Computed values

[r2SCAN] monoclinic InLaGe2O7 [C2/m] (remark: doubtful: it includes the strain energy of another functional's geometry): formation energy per atom = -2.36 eV per atom